Mg₃Y₃CuZn₂ (101̄0) surface [P6̄2m], film thickness 6.4 Å / PBEsol / density of states within about 0.2 eV of the Fermi energy 1.200 states/eV per atom
CrPdAs [Pnma] / vdW-DF / density of states within about 0.4 eV of the Fermi energy 0.321 states/eV per atom / spin polarization P close to the Fermi level 55.19 % / max. atomic spin moment ms 3.070 μ_B
CrRu₅ (010) surface [Cm], film thickness 8.0 Å / PBEsol / surface formation energy 3.61 J/m2
ordered ZnS₀.₁₂₅Se₀.₈₇₅ [P3m1], neutral vacancy on the Zn sublattice (site 1 of 8), 48-atom supercell, referenced to the pure elements / PET-OMat-S (machine-learned potential) / defect formation energy 2.87 eV
Sr2AuSb [P4/mmm], neutral Au interstitial, 32-atom cell, from the pure elements / HSE06 (remark: doubtful: it includes the strain energy of another functional's geometry) / defect formation energy 0.22 eV
CuCdAlTe₃ (010) surface [Cm], film thickness 8.7 Å / SOGGA / ionisation energy 4.90 eV
Ba₄SbBr₅ (110) surface [C2/m], film thickness 9.5 Å / r2SCAN / ionisation energy 4.05 eV
MnNi3 [I4/mmm], (100) surface, 5.2 Å film / vdW-DF2 (remark: not the ground state) / E_vac − EF 4.44 eV